Computed values

When the reaction Ru(C2H5)Cp(CO)2* + O* → Ru(C2H4)Cp(CO)2* + OH* on Ru(10-15) is calculated with harmonic transition-state theory on r2SCAN+rVV10//rev-vdW-DF2 (remark: the same calculation in rev-vdW-DF2 missed its lab check on barriers), the log10 of the forward rate constant in s⁻¹ at 200 °C, per site at unit coverages is -9.5, the log10 of the forward rate constant in s⁻¹ at 300 °C, per site at unit coverages is -5.7, the log10 of the forward rate constant in s⁻¹ at 400 °C, per site at unit coverages is -3.0 and the log10 of the reverse rate constant in s⁻¹ at 300 °C, per site at unit coverages is -18.8.
When CH2NH* → CH2N* + H* on Mo(111) is calculated with harmonic transition-state theory on r2SCAN+rVV10//rev-vdW-DF2 (remark: the same calculation in rev-vdW-DF2 missed its lab check on barriers), the log10 of the forward rate constant in s⁻¹ at 200 °C is 2.5, the log10 of the forward rate constant in s⁻¹ at 300 °C is 4.4, the log10 of the forward rate constant in s⁻¹ at 400 °C is 5.7, the log10 of the reverse rate constant in s⁻¹ at 300 °C, per site at unit coverages is 0.1 and the reactive sticking coefficient at 300 °C (log10) is 0.0.
When the reaction Rh(CH3)(CO)2* + H* → Rh(CO)2* + CH4* on the Rh(111) surface is calculated with harmonic transition-state theory on rev-vdW-DF2 (remark: this method missed its lab check on barriers), the log10 of the forward rate constant in s⁻¹ at 200 °C, per site at unit coverages is 3.8, the log10 of the forward rate constant in s⁻¹ at 300 °C, per site at unit coverages is 5.7, the log10 of the forward rate constant in s⁻¹ at 400 °C, per site at unit coverages is 7.0 and the log10 of the reverse rate constant in s⁻¹ at 300 °C, per site at unit coverages is 3.3.
When surface decomposition of SiH3CH3* to SiH2CH3* + H* on the Si termination of tetragonal-phase MoSi2(112) is calculated with harmonic transition-state theory on rev-vdW-DF2 (remark: this method missed its lab check on barriers), the log10 of the forward rate constant in s⁻¹ at 200 °C is 8.4, the log10 of the forward rate constant in s⁻¹ at 300 °C is 8.9, the log10 of the forward rate constant in s⁻¹ at 400 °C is 9.3, the log10 of the reverse rate constant in s⁻¹ at 300 °C, per site at unit coverages is 0.6 and the reactive sticking coefficient at 300 °C (log10) is -3.2.
When SiH2F* → SiH2* + F* on Ir(211) is calculated with harmonic transition-state theory on rev-vdW-DF2 (remark: this method missed its lab check on barriers; a pose with a barely broken bond is lower), the log10 of the forward rate constant in s⁻¹ at 200 °C is 3.9, the log10 of the forward rate constant in s⁻¹ at 300 °C is 5.4 and the log10 of the forward rate constant in s⁻¹ at 400 °C is 6.5.